(cyclopentadienyl)tris(dimethylamido)hafnium adsorbed on a full inhibitor layer of bis(dimethylamino)dimethylsilane (bound by SiMe2(NMe2)2 + H* → SiC4H12N* + C2H7N; 2.1 per nm²), less one molecule per cell, on OH-terminated amorphous SiO<sub>2</sub> (4.1 OH nm⁻²) (lateral cell area 1.45 nm², under 10 Pa of gas) was studied in transition-state theory on ωB97M-V//r2SCAN+rVV10 (remark: not checked against measurements; one patch of a glass that a learned potential made; the reference layer relaxed to a lower form; the slab has a lower form; with estimated vibrations), where its log10 θ<sub>eq</sub> of the intact molecule at 250 °C, neglecting reactions equals -6.7.